Calculated properties

Task: estimate the r²SCAN result for a (112̄0) slab of LuPPt in P6̄m2, #187 (4.1 Å thick film).
Answer: work function 4.1 eV

Q: What does r2SCAN+D3(BJ) give for a freestanding sheet of ordered W₀.₅Mo₀.₅Te₂ in Pmn2₁, #31 (2 ML)?
A: The work function is 4.7 eV.

Task: estimate the HSEsol result for a (001) slab of Al₃V₂ in P4₁32, #213 (6.6 Å thick film).
Answer: work function 4.3 eV

Task: estimate the HSE06 result for the (11-20) surface of Nb4AuSiC2 in P-6m2 (4.8 Å film).
Answer: work function 4.0 eV

Q: What does PBEsol give for a (110) film of NbO (about 10 Å thick, with Sb for the outermost Nb)?
A: The work function is 4.2 eV.

Q: What does SCAN+rVV10 give for the (010) surface of Mg2Ir3Zn3 in Amm2 (11.8 Å film)?
A: The work function is 4.7 eV.

Q: What does r2SCAN+SOC give for the (010) surface of TaPd2 in Immm (5.8 Å film)?
A: The work function is 4.4 eV.

Q: What does r2SCAN+D3(BJ)-ATM give for the (11-20) surface of AgCu3 in R-3m (5.3 Å film)?
A: The work function is 4.3 eV.

Task: estimate the r2SCAN+D3(BJ) result for a (110) slab of Au₄Ta in I4/mmm, #139 (8.2 Å thick film).
Answer: work function 4.8 eV

Task: estimate the r²SCAN result for the (111) surface of Cs2BiF6 in Fm-3m (10.7 Å film).
Answer: work function 5.6 eV

Task: estimate the HSE06+D3(BJ) result for a sheet of NbPtS2Se2 in Pm (2 layers) (remark: doubtful).
Answer: work function 5.1 eV

Q: What does r²SCAN give for a (101̄0) slab of Ca₂Cu₃ in P3̄m1, #164 (10.6 Å thick film)?
A: The work function is 3.1 eV.

Task: estimate the r²SCAN result for the (100) surface of La2Ni2In in P4/mbm (3.8 Å film) (remark: doubtful).
Answer: work function 2.4 eV

Task: estimate the PBEsol result for the (10-10) surface of Fr2BiF6 in P-3m1 (11.4 Å film).
Answer: work function 5.2 eV

Q: What does PBEsol give for a (010) slab of Cu₅Ni in Amm2, #38 (6.3 Å thick film)?
A: The work function is 4.6 eV.

Task: estimate the LDA result for a (110) slab of PdV in P4/mmm, #123 (9.4 Å thick film).
Answer: work function 4.7 eV

Q: What does r2SCAN+SOC give for a freestanding sheet of Se₁₀Ta₄W in Cm, #8 (thickness 1 layer)?
A: The work function is 5.4 eV.

Task: estimate the LDA result for the (11-20) surface of FeCo3Pd2 in P3m1 (5.2 Å film).
Answer: work function 4.6 eV

Task: estimate the LDA result for a (100) slab of Ga₂YZn₂ in I4/mmm, #139 (8.1 Å thick film).
Answer: work function 4.4 eV

Q: What does HSE12s+SOC give for a (010) slab of Au₃GaSn in P2₁/m, #11 (4.2 Å thick film)?
A: The work function is 4.5 eV.

Task: estimate the PBEsol result for a (001) slab of Co₄Ge₄Sn₂Y in I4̄2m, #121 (8.3 Å thick film).
Answer: work function 4.8 eV

Task: estimate the r2SCAN+D4 result for a (100) slab of Al₃Cu₇ in C2/m, #12 (6.4 Å thick film).
Answer: work function 4.5 eV

Task: estimate the HSE06 result for a (100) slab of Pd₂Y₃ in P4/mbm, #127 (3.8 Å thick film).
Answer: work function 3.1 eV

Q: What does HSEsol give for a (110) film of TiCo2Si (about 8 Å thick, with Fe for the outermost Co)?
A: The work function is 4.6 eV.